## orthorhombic LaN2Ti [Pmmn, orthorhombic], double counting: following, bands: r2scan, kelvin: 600, wavelength: 5000
r2SCAN+DMFT at 600 K with no U on the anions, paramagnetic, from the conductivity under 0.5 eV results
DMFT plasma frequency from the optical conductivity below 0.5 eV: 4.07 eV